Calculated properties

| crystal | symmetry | case | functional | remark | result |
|---|---|---|---|---|---|
| cubic intermetallic ScAl | Pm-3m | - | r²SCAN | not checked against measurements | bulk Sharvin conductance per unit area in the [001] direction at 300 K 0.379 ×10¹⁵ S/m² |
| short-circuited Pt(111)/wurtzite Al<sub>0.67</sub>Sc<sub>0.33</sub>N(0001)/Pt(111) capacitor | - | 8 cation planes thick, ordered alloy with zigzag chains of the rarer cation, fcc Pt strained to fit the film, abrupt single-domain model, with Ta in place of the metal of the electrode's first plane at its top interface, polarized toward the top interface | r²SCAN+rVV10 | not checked against measurements; an electrode reconstructed | change in the top-interface n-type Schottky barrier height relative to the unmodified interface -0.40 eV |
| hexagonal titanium aluminum carbide (Ti<sub>2</sub>AlC) | P6<sub>3</sub>/mmc | niobium replacing aluminum | r²SCAN | not checked against measurements | solution energy of Nb relative to bulk Nb and bulk Al 1.76 eV |
| SiH<sub>2</sub>I<sub>2</sub> + SiH(CH<sub>3</sub>)<sub>3</sub> → SiH<sub>3</sub>I + SiI(CH<sub>3</sub>)<sub>3</sub> (gas-phase ligand exchange) | - | - | transition-state theory with Eckart tunneling on PBE0-D3(BJ)//ωB97X-D3(BJ) | not checked against measurements; part of the path wasn't followed, so the barrier may be higher | common logarithm of the high-pressure limiting rate coefficient in cm³ molecule⁻¹ s⁻¹ at 100 °C -31.8; common logarithm of the high-pressure limiting rate coefficient in cm³ molecule⁻¹ s⁻¹ at 200 °C -28.1; common logarithm of the high-pressure limiting rate coefficient in cm³ molecule⁻¹ s⁻¹ at 300 °C -25.7; common logarithm of the high-pressure limiting rate coefficient in cm³ molecule⁻¹ s⁻¹ at 400 °C -24.0 |